DFT results

Compound; Symmetry; Case; Method; Electronic DOS in a window of about ±0.4 eV centered on the Fermi energy [states/eV per atom]
La4RhPd; P4/mcc; -; HSE06; 0.921
Pt6Cu5As; Immm; neutral Pt-on-Cu antisite defect (site 1 of 3), 36-atom supercell; r²SCAN; 0.465
WAl12; Im-3; Ti-for-W substitution, site fraction 1/4; optB88-vdW; 0.406
Pd7SnP2Te2; I4/mmm; -; TM; 0.397
Ba2MgAl3Ge4; P-4m2; neutral Ge vacancy (site 2 of 3), 30-atom cell; BLYP; 0.267
Mg3Y3AuAgCu; P3; neutral Au-on-Y antisite, 27-atom cell; PBEsol; 0.739
SrLa3Al8; Cm; neutral La-on-Al antisite defect (site 1 of 4), 36-atom supercell; AM05; 0.577
Sc4Sb2PS; Cmmm; -; LDA; 0.349